We ran transition-state theory on rev-vdW-DF2//r2SCAN+rVV10 on the reaction O-H* + EtI → O-C2H5* + HI (EtI = iodoethane) on a-Al2O3 (7.2 OH/nm²) (lateral cell area 1.11 nm², under 10 Pa of gas) (remark: this method missed its lab check on sticking probabilities; one patch of a glass that a learned potential made; other bonds change too; the slab has a lower form) and found that its log10(r_net / s⁻¹) per site at 150 °C, competing reactions neglected is -3.0, its log10(r_net / s⁻¹) per site at 250 °C, competing reactions neglected is -2.5, its log10(r_net / s⁻¹) per site at 350 °C, competing reactions neglected is -2.1 and its log10(r_net / s⁻¹) per site at 450 °C, competing reactions neglected is -1.9.
When the reaction Si(OH)(OtBu)3 → C12H27O4Si* + H* (by O-H scission, opening one of the surface's Si-O bonds; Si(OH)(OtBu)3 = tris(tert-butoxy)(hydroxy)silane) on methylated amorphous SiO2 with 2.8 Si-CH3/nm² and 1.4 OH/nm² (model of SiOCH) (lateral cell area 1.45 nm², under 10 Pa of gas) is calculated with transition-state theory on optB88-vdW//r2SCAN+rVV10 (remark: r2SCAN+rVV10 missed its lab check on sticking probabilities; a lower path may exist; one patch of a glass that a learned potential made; the slab may have a lower form; with estimated vibrations), the log10(r_net / s⁻¹) per site at 150 °C, competing reactions neglected is -5.9, the log10(r_net / s⁻¹) per site at 250 °C, competing reactions neglected is -5.6, the log10(r_net / s⁻¹) per site at 350 °C, competing reactions neglected is -5.3 and the log10(r_net / s⁻¹) per site at 450 °C, competing reactions neglected is -5.2.
We ran transition-state theory on optB88-vdW//r2SCAN+rVV10 on the reaction Mo(CO)6 → Mo(CO)5* + CO* at a full inhibitor layer of benzotriazole (bound by benzotriazole → C6H5N3*; 2.0 per nm²) on clean W(110) (lateral cell area 1.48 nm², under 10 Pa of gas) (remark: not checked against measurements; from a constrained structure, not a true saddle; the product can fall back, so it assumes a further step that takes 1 s; with estimated vibrations) and found that its log10(r_net / s⁻¹) per site at 150 °C, competing reactions neglected is 4.2, its log10(r_net / s⁻¹) per site at 250 °C, competing reactions neglected is 1.8 and its log10(r_net / s⁻¹) per site at 350 °C, competing reactions neglected is -1.0.
When the reaction N-H* + HfCpCl3 → N-Hf(C5H5)Cl2* + HCl (HfCpCl3 = trichloro(cyclopentadienyl)hafnium) at a full inhibitor layer of acetylacetone (enol) (bound by Hacac + NH2* → C5H7O2* + NH3; 3.4 per nm²), less one molecule per cell, on amorphous Si3N4 with 4.3 NH2 and 4.3 NH per 100 Å² of surface (lateral cell area 1.16 nm², under 10 Pa of gas) is calculated with transition-state theory on HSE06-D3(BJ)//r2SCAN+rVV10 (remark: not checked against measurements; from a constrained structure, not a true saddle; its edge-sharing tetrahedra may be unusually reactive; one patch of a glass that a learned potential made; the separated products may be too high; the slab has a lower form; with estimated vibrations), the log10(r_net / s⁻¹) per site at 150 °C, competing reactions neglected is -17.9, the log10(r_net / s⁻¹) per site at 250 °C, competing reactions neglected is -15.2 and the log10(r_net / s⁻¹) per site at 350 °C, competing reactions neglected is -13.3.
When the reaction RuCp2 → C10H9Ru* + H* (by C-H scission; RuCp2 = bis(cyclopentadienyl)ruthenium) on bare Ru(0001) (1.01 nm² cell, gas at 10 Pa) is calculated with transition-state theory on optB88-vdW//r2SCAN+rVV10 (remark: r2SCAN+rVV10 missed its lab check on sticking probabilities; a higher saddle may lie on the way; assumes that the H is carried off; crowded by its periodic images; the adsorbed molecule has a nearly broken bond), the log10(r_net / s⁻¹) per site at 150 °C, competing reactions neglected is 4.2, the log10(r_net / s⁻¹) per site at 250 °C, competing reactions neglected is 4.2, the log10(r_net / s⁻¹) per site at 350 °C, competing reactions neglected is 4.1 and the log10(r_net / s⁻¹) per site at 450 °C, competing reactions neglected is 4.1.
We ran transition-state theory on optB88-vdW//r2SCAN+rVV10 on the reaction Hf(NMe2)4 → HfC8H24N4(H)* (in which the surface's O-H bond parts, with what it took from the surface in brackets; Hf(NMe2)4 = tetrakis(dimethylamido)hafnium) at a full inhibitor layer of butanethiol (bound by BuSH + OH* → C4H9S* + H2O; 3.3 per nm²), less one molecule per cell, on amorphous HfO2 with 6.7 OH per nm² (1.19 nm² cell, gas at 10 Pa) (remark: not checked against measurements; from a constrained structure, not a true saddle; one patch of a glass that a learned potential made; the product can fall back, so it assumes a further step that takes 1 s; with estimated vibrations) and found that its log10(r_net / s⁻¹) per site at 150 °C, competing reactions neglected is 3.2, its log10(r_net / s⁻¹) per site at 250 °C, competing reactions neglected is -1.4 and its log10(r_net / s⁻¹) per site at 350 °C, competing reactions neglected is -4.5.